Computed values

Formula	Functional	Result
wurtzite-stannite Cu2HgSiS4(010) deposited on monoclinic La2SiO5(10-1)	r2SCAN+rVV10	work of interfacial separation 0.471 J m-2; shortest nearest-neighbour distance across the interface 2.03 Å; interfacial dipole 0.710 eV
scheelite-type SrZnF4(112) deposited on rhombohedral RbLuO2(10-14)	r2SCAN+rVV10	work of interfacial separation 0.772 J m-2; shortest nearest-neighbour distance across the interface 2.23 Å; interfacial dipole 0.0483 eV
Cmc21 Si2N2O(010) on P63/mmc WSe2(0001)	r2SCAN+rVV10	work of interfacial separation 0.282 J m-2; shortest nearest-neighbour distance across the interface 3.14 Å; interfacial dipole 0.256 eV
tetragonal YSi2(001) deposited on B1 ThSe(100)	r2SCAN+rVV10	work of interfacial separation 1.38 J m-2; shortest nearest-neighbour distance across the interface 2.81 Å; contact potential difference Φ(YSi2) − Φ(ThSe) 1.83 eV